Simulation summary

Task: estimate the mBEEF result for the (100) surface of Ta3Pd in Cmmm (8.6 Å film).
Answer: vacuum work function 3.98 eV

Task: estimate the DFT-LDA result for Hf2IrAl8 in P4/mmm.
Answer: theoretical band gap 0.00 eV